First-principles data

Formula & Symmetry & Case & Method & Remark & Result & measured \\
\hline
MgZn7Te8 & F-43m & (210) surface & r²SCAN+rVV10 & - & E_surf 0.7 J/m^2 & - \\
orthorhombic K₅AlO₄ & Pbca, no. 61 & - & DFT-HSE06 & - & calculated energy band gap 3.9 eV & - \\
GaTiSbO6 & P42nm & - & r²SCAN+U & - & magnetic moment 0.0 μB per atom & - \\
monoclinic LaTaO₄ & C2/c, no. 15 & - & HSEsol & - & E_form -3.4 eV atom⁻¹ & - \\
orthorhombic ordered ZnZr₀.₅Ti₀.₅N₂ & Pmc2₁, no. 26 & - & TASK & - & calculated direct–fundamental bandgap difference (TASK) 0.16 eV & - \\
MgSi12C12 & P3m1 & (11-20) surface & DFT-r2SCAN & - & VBM depth below vacuum 5.2 eV & - \\
monoclinic Ba₂InUS₆ & P2₁/c, no. 14 & - & DFT-r2SCAN & - & compression modulus 46 GPa & - \\
hexagonal Sb₂Te & P3̄m1, no. 164 & - & r²SCAN+rVV10 & - & mean atomic volume 32 Å3/atom & - \\
tetragonal Sr₃Hg₂H₄ & I4/mmm, no. 139 & - & DFT-r2SCAN & - & magnetic moment 0.0 μB per atom & - \\
tetragonal ordered CdSe₀.₅S₀.₅ & P4̄m2, no. 115 & temperature: 300 & DFT-r2SCAN & - & κL along the highest-κ direction at 300 K (r2SCAN, BTE) 9.03 W/(m·K); κL (avg., isotopically pure, 300 K, r2SCAN-BTE) 9.18 W/(m·K); four-phonon contribution to the total scattering rate of heat-carrying phonons at 300 K (r2SCAN) 37 %; phonon MFP at 50% of cumulative κL at 300 K from the Boltzmann transport equation with r2SCAN 230.0 nm; r2SCAN-BTE κl ∥ a at 300 K 9.03 W/(m·K); lattice thermal conductivity along the b axis at 300 K (BTE, r2SCAN) 9.03 W/(m·K) & - \\
Li6Cd5SnSb4 & I-4 & species: H2O O2 & r²SCAN+rVV10 & - & negative of the reaction energy for H₂O uptake 2.01 eV per molecule; first-step H₂O uptake by mass 1.2 %; negative of the reaction energy for O₂ uptake 8.84 eV per molecule; first-step O₂ uptake by mass 1.3 % & - \\
hexagonal LiNi₃B₂ & P6₂22, no. 180 & - & DFT-r2SCAN & - & calculated energy band gap 0.0 eV & - \\
CuCo2Te4 & Fd-3m & spin-orbit: if heavy & the Boltzmann equation for a metal (on r²SCAN's electron-phonon coupling, with PBEsol's spin-orbit correction) & - & r2SCAN electron-phonon resistivity at 300 K, SOC-corrected where applicable 52.07 μΩ cm; minimum over directions of the phonon-limited resistivity ρ at 300 K (r2SCAN, with SOC correction if any) 52.07 μΩ cm; resistivity anisotropy ρ_max/ρ_min (r2SCAN, with any spin-orbit correction) 1.00; conduction-electron mean free path at 300 K calculated with r2SCAN plus any correction for spin-orbit interaction 5.8 nm; electron momentum relaxation time at 300 K (Drude model) 13.0 fs; r2SCAN square-wire resistivity ρ (w = 8 nm, T = 300 K, any SOC correction included) 84.9 μΩ cm & - \\
chalcopyrite ZnGeAs₂ & - & gap: own, wavelength: 589, thickness: 500 & r²SCAN with independent particles and r²SCANh's gap & - & spread in the absorption edge across light polarizations 0.10 eV; linear absorption coefficient at a wavelength of 589 nm 7.40 per μm; photovoltaic efficiency limit for an absorber thickness of 500 nm 29.0 %; independent-particle electronic dielectric constant 11.87 & - \\
rhombohedral Mg₄Ta₂WO₁₂ & R3̄, no. 148 & - & DFT-HSE06 & - & calculated energy band gap 4.5 eV & - \\
tetragonal BaPdSi₃ & I4mm, no. 107 & - & r²SCAN, with independent particles & - & imaginary part of the film's refractive index at 365 nm 2.89; film n at 365 nm 2.43 & - \\
cubic FeS₂ (211) & - & treated as non-magnetic & DFT-r2SCAN & may be polar & E_surf 1.5 J/m^2 & - \\
monoclinic Li₂PdH₃ & C2/m, no. 12 & spin-orbit: if heavy & DFT-r2SCAN & - & α²F-weighted log-average phonon energy from r2SCAN, including any correction for SOC 54.0 meV; electron–phonon coupling constant times mean square phonon energy (r2SCAN, including any spin–orbit correction) 2057 meV² & - \\
tetragonal Na₅Ca₄(AsO₄)₄F & I4̄, no. 82 & - & PBEsol, quasi-harmonic to first order & - & direction-averaged linear CTE at 300 K from PBEsol 19.9 ×10⁻⁶ K⁻¹; GGA-PBEsol mean Grüneisen coefficient at 300 K 1.55; (∂P/∂T)_V at 300 K from PBEsol 3.85 MPa/K & - \\
hexagonal NaTaTe₂ (0001) & P6₃/mmc, no. 194 & - & DFT-r2SCAN & - & E_surf 0.5 J/m^2 & - \\
WSe2 & P63/mmc & - & PBEsol, with HSE06's band energies & - & acoustic phonon contribution to electron resistivity (to the nearest 5%) 25 %; electron momentum scattering time 84 fs; electron mobility along the highest-mobility axis (full matrix elements) 390 cm² V⁻¹ s⁻¹; thermopower magnitude at an electron density of 10¹⁸ cm⁻³ from the same model 460 μV K⁻¹; electron density-of-states effective mass (HSE06) 1.33 m_e; μn (basal plane) 340 cm² V⁻¹ s⁻¹ & - \\
orthorhombic Rb₁₀Cu₂Cd₃Sn₃Sb₂ & Cmcm, no. 63 & - & DFT-r2SCAN & - & κL along the highest-κ direction at 300 K (r2SCAN, BTE) 0.48 W/(m·K) & - \\
orthorhombic WB & Cmcm, no. 63 & - & DFT-r2SCAN & - & shear modulus G 169 GPa; E 437 GPa & WB (β, orthorhombic Bf CrB-type, Cmcm): Young's modulus 608 GPa \\
CaZnTaN3 & Cc & - & DFT-HSE06 & - & magnetic moment 0.0 μB per atom & - \\
PtCu4 & I4/m & (101) surface & DFT-r2SCAN & - & E_surf 1.8 J/m^2 & - \\
tetragonal NiNb₂O₆ & P4₂/mnm, no. 136 & - & r²SCAN+U & - & max. atomic moment 1.70 μB; magnetization 0.00 T; FM stabilisation energy against the most favourable competing order -4 meV per magnetic atom & - \\
Sr2AlVO6 & Fm-3m & - & DFT-r2SCAN & - & theoretical density 5.30 g/cc; energy above the convex hull of competing phases 78 meV/atom; E_coh 6.01 eV atom⁻¹ & - \\
orthorhombic Cu₃Mg₄Hg₄Ga₃Te₁₄ & C222, no. 21 & temperature: 300 & DFT-r2SCAN & - & κL (avg., isotopically pure, 300 K, r2SCAN-BTE) 1.03 W/(m·K); four-phonon scattering fraction for heat-carrying modes at 300 K from the Boltzmann transport equation with r2SCAN 26.9 %; phonon MFP at 50% of cumulative κL at 300 K from the Boltzmann transport equation with r2SCAN 13.6 nm & - \\
Tl2In2Ga2Te9 & P-4 & temperature: 600, bands: hse06, carriers: electrons, doping: 19 & phonons at Γ and the response to a field (r²SCAN) & - & DC dielectric constant specified in the AMSET settings 29.6; effective energy of the polar optical phonons 10 meV & - \\
Sr2Pt2Ag & Immm & - & r²SCAN with the coupling to phonons & - & r2SCAN Sommerfeld coefficient 4.51 mJ/(mol K²) & - \\
CaGaN & P4/nmm & spin-orbit: if heavy & DFT-r2SCAN & - & r2SCAN square-wire resistivity ρ (w = 8 nm, T = 300 K, any SOC correction included) 21.1 μΩ cm & - \\
triclinic Ga₃OCl₅ (11̄1) & P1̄, no. 2 & - & r²SCAN+rVV10 & - & E_surf 0.1 J/m^2 & - \\